| Compound | Symmetry | Case | Functional | Density of states within about 0.2 eV of the Fermi level [states/eV per atom] |
|---|---|---|---|---|
| (0001) hcp Lu surface | - | 16.1 Å film | DFT-PBEsol | 2.041 |
| monoclinic HfZrTaSe₆ | #8 | isolated sheet, 1 layer | DFT (LDA) | 0.331 |